DFT results

GaPt₂Fe (I4/mmm, no. 139), (100) slab, 5.8 Å thin film / MACE-MPA-0 (machine-learned potential) / surface energy 1.53 J/m2
BiIn₂IrO₈ (Cmmm, no. 65), (010) slab, 3.5 Å thin film / optB88-vdW (remark: not the ground state; doubtful: it includes the strain energy of another functional's geometry) / surface energy 0.79 J/m2
ordered Mg₀.₅Zn₀.₅Sc (Fm3̄m, no. 225), (110) slab, 4.8 Å thin film / r²SCAN / surface energy 1.16 J/m2
Ga₂Sr₅ (C2/c, no. 15), (001) slab, 4.0 Å thin film / r²SCAN / surface energy 0.50 J/m2
SrAu2SiSe4 (I222), (010) surface, 19.3 Å film / vdW-DF2 (remark: doubtful: it includes the strain energy of another functional's geometry) / surface energy 0.40 J/m2
Ta3Ru (Fm-3m), (110) surface, 4.5 Å film / MACE-MPA-0 (machine-learned potential) / surface energy 2.38 J/m2
CuSrGe (P6̄m2, no. 187), (112̄0) slab, 8.3 Å thin film / PET-MAD-S 1.6 (machine-learned potential) / surface energy 0.98 J/m2
BiIn₃Te₄ (I4/mmm, no. 139), (100) slab, 9.4 Å thin film / HSE06 (remark: doubtful: it includes the strain energy of another functional's geometry) / surface energy 0.22 J/m2
CaSrGe (P6̄2m, no. 189), (101̄0) slab, 13.9 Å thin film / r²SCAN / surface energy 0.72 J/m2
RhAg3Zn4 (P4/mmm), (110) surface, 6.5 Å film / HSE06 (remark: doubtful: it includes the strain energy of another functional's geometry) / surface energy 1.09 J/m2
Sn₃Nb₄ (I4/mmm, no. 139), (101) slab, 3.5 Å thin film / rev-vdW-DF2 (remark: doubtful: it includes the strain energy of another functional's geometry) / surface energy 1.67 J/m2
Ru₄MoHf₅ (P4/mmm, no. 123), (110) slab, 9.1 Å thin film / HISS (remark: doubtful: it includes the strain energy of another functional's geometry) / surface energy 2.84 J/m2
Rb2PdH4 (P42/mnm), (100) surface, 8.7 Å film / AM05 (remark: doubtful: it includes the strain energy of another functional's geometry) / surface energy 0.18 J/m2
Pd3Sn4 (R-3m), (10-11) surface, 3.7 Å film / SevenNet-0 (machine-learned potential) / surface energy 0.45 J/m2
Ti₃S (Cmcm, no. 63), (010) slab, 9.2 Å thin film / r²SCAN / surface energy 2.17 J/m2
In₂Pt₄YCa (P6̄m2, no. 187), (112̄0) slab, 11.3 Å thin film / r²SCAN / surface energy 1.17 J/m2
ordered Na₀.₈Li₀.₂I (Immm, no. 71), (100) slab, 8.9 Å thin film / HSE06 / surface energy 0.18 J/m2
VAu₂BaSe₄ (I222, no. 23), (001) slab, 8.3 Å thin film / SevenNet-l3i5 (machine-learned potential) / surface energy 0.11 J/m2
ordered Zr₀.₇₅Ti₀.₂₅As (P3m1, no. 156), (112̄0) slab, 9.3 Å thin film / PBEsol / surface energy 1.64 J/m2
Nb₃TiC₂N₂ (I4/mmm, no. 139), (100) slab, 6.6 Å thin film / optB88-vdW (remark: doubtful: it includes the strain energy of another functional's geometry) / surface energy 1.72 J/m2
ZrTiCrN₃ (I4mm, no. 107), (110) slab, 8.7 Å thin film / BEEF-vdW (remark: doubtful: it includes the strain energy of another functional's geometry) / surface energy 1.06 J/m2
Sn₄CuAuCo₂ (P3̄m1, no. 164), (112̄0) slab, 10.1 Å thin film / PBEsol / surface energy 1.26 J/m2
NbTaTi₂C₃ (R3m, no. 160), (112̄0) slab, 7.7 Å thin film / PET-OMat-S (machine-learned potential) / surface energy 2.92 J/m2
CuAgTeO (P4/nmm, no. 129), (100) slab, 7.5 Å thin film / r²SCAN / surface energy 0.22 J/m2
HgCd₃S₂Se₂ (R3m, no. 160), (112̄0) slab, 10.5 Å thin film / HSE06 / surface energy 0.30 J/m2
MnTl₂Cl₂Br₄ (I4/mmm, no. 139), (101) slab, 17.1 Å thin film / HSE06 / surface energy 0.04 J/m2
Ni₄NbP₂ (P4₂/mnm, no. 136), (001) slab, 3.5 Å thin film / MACE-MPA-0 (machine-learned potential) / surface energy 1.86 J/m2
TiCoNiCu (P4mm), (110) surface, 6.3 Å film / mBEEF (remark: doubtful: it includes the strain energy of another functional's geometry) / surface energy 1.97 J/m2
YNiP2 (I-4m2), (100) surface, 3.8 Å film / HSE06 (remark: doubtful: it includes the strain energy of another functional's geometry) / surface energy 1.24 J/m2
CuO (I4/m, no. 87), (100) slab, 6.8 Å thin film / PBEsol / surface energy 0.56 J/m2
hexagonal SnTi₃, (101̄0) slab, 10.1 Å thin film / HSE06 (remark: doubtful: it includes the strain energy of another functional's geometry) / surface energy 1.75 J/m2
ScO (R3̄m, no. 166), (112̄0) slab, 8.2 Å thin film / HISS (remark: doubtful: it includes the strain energy of another functional's geometry) / surface energy 1.24 J/m2